Simulation summary

formula, symmetry, case, functional, remark, "change in work of separation per Cu solute atom vs. the undoped crystal, without surface relaxation [eV]", rigid-block cohesive strength estimated at the separation of maximum traction in r2SCAN [GPa], "relative change in maximum cleavage stress with respect to the pristine crystal, estimated at the separation where the r²SCAN traction peaks [%]"
CoSi2, Fm-3m, "cleavage through a sheet of Cu on Co sites in the (111) plane, fluorite-type structure, 2.05 Cu per nm² or 1 per 4 primitive cells of the plane, neutral cell, cut between atomic planes 1.53 Å apart, with Si outermost on both sides", r²SCAN+rVV10 on r²SCAN geometries, not checked against measurements, -0.47, 30.9, -3.0